First-principles data

PBEsol ΔSCF on r2SCAN+rVV10 geometries gives a C atom (in C4H12NSi; bonded to 3 H and C; one of 2 alike) of the adsorbed product of the step SiH2(NEt2)2 → SiH2(NEt2)* + NEt2* on clean Ge(100)-p(2×2) surface with asymmetric dimers (coverage 0.78 per nm²) (remark: its lab check passed, but had no case like this; the product may have lower forms) a C 1s binding energy (referenced to the vacuum level of the adsorbate-free surface, calibrated to one measured line) of 289.11 eV.